First-principles data

Within r²SCAN, CuPdO2 in P42/mmc is found to have an average volume per atom of 11.6 Å3/atom.
Within r²SCAN, zinc-blende beryllium selenide in F-43m is found to have an average volume per atom of 17.3 Å3/atom.
Within r²SCAN, Mg2FeIr5B2 in P4/mbm is found to have an average volume per atom of 12.8 Å3/atom.
Within r²SCAN, Ti3TaIn2 in P4/mmm is found to have an average volume per atom of 18.6 Å3/atom.